Computed values

Q: What does PBEsol give for ZrO2 + 6.25 at.% Al + 6.25 at.% V (cation basis), orthorhombic Pbca, antipolar (unstressed, disorder represented by a single Zr28Al2V2O64 quasirandom cell) (remark: not checked against measurements)?
A: The relative energy with respect to the monoclinic phase is 60.3 meV per formula unit.

Task: estimate the r2SCAN-D4/SMD//B3LYP-D4 with no outer waters and a literature proton hydration energy result for the reaction [Ru(C2H3N3)2(H2O)4]³⁺ ⇌ [Ru(C2H3N3)2(OH)(H2O)3]²⁺ + H⁺ in aqueous solution (ligand, in any protonation state: 1,2,4-triazole) (remark: the same calculation in ωB97M-V/SMD missed its lab check; the method's mean absolute error on like measurements is 4.0 log units).
Answer: −log₁₀ K_a (T = 25 °C) -5.7

Q: What does ωB97X-D3(BJ) give for gaseous Cu(vtms)I (vtms: vinyltrimethylsilane, SiC5H12)?
A: The electric dipole moment is 6.73 D.

Task: estimate the RPBE on rescaled r2SCAN geometries result for a suspended 0.8 nm diameter [110]-oriented nanowire of OsAl (space group Pm-3m, cubic) (16 atoms per unit cell, composition Al8Os8, T = 300 K, transport along the wire axis) (remark: not checked against measurements; partly reconstructed from the ideal cut; functionals differ widely on its moments; its moments gain little, and may vanish with more k-points).
Answer: ballistic conductance at E − E_F = -0.2 eV 5.05 G₀, ballistic conductance at E − E_F = -0.1 eV 4.94 G₀, ballistic conductance at E − E_F = +0.1 eV 4.88 G₀ and ballistic conductance at E − E_F = +0.2 eV 3.67 G₀